Q: What does r2SCAN give for Ga on As's site next to Zn on Ga's site in zinc-blende GaAs (F-43m) (charge -1, atom: As with 1 Zn at 2.39 Å and 3 Ga at 2.44 to 2.46 Å, 2.4 Å from the defect)?
A: The QTAIM atomic charge of As in the ground state is -0.69 e and the shift in the QTAIM atomic charge of As from its value in the defect-free crystal is -0.02 e.

Task: estimate the r2SCAN result for the H-Be pair (H<sub>i</sub>–Be<sub>Ga</sub>) in CuAu-I ordered In<sub>0.5</sub>Ga<sub>0.5</sub>As (#115) (In and Ga in alternate (001) planes (the real alloy is mostly random), charge 0, atom: As with 1 H at 1.53 Å, 1 Ga at 2.47 Å and 2 In at 2.64 Å, 1.5 Å from the defect).
Answer: QTAIM atomic charge of As in the ground state -0.26 e and shift in the QTAIM atomic charge of As from its value in the defect-free crystal 0.43 e

Q: What does r²SCAN on r²SCAN+rVV10 geometries give for a surface As atom (bonded to 3 In, and to W of the adsorbate; 0.4 Å below the adsorbate-free surface's top heavy atom) beside the adsorbed product of the step WF6 → WF5* + F* on bare, unpassivated (110) InAs (θ = 0.64 nm⁻²) (remark: the product may have lower forms)?
A: The atoms-in-molecules (AIM) charge on As in the ground state is -0.79 e.